Calculated properties

crystal; space group; method; mean density of states in a window of roughly ±0.4 eV centred on E_F [states/eV per atom]
Ti3TaMo8; Immm; r²SCAN; 0.737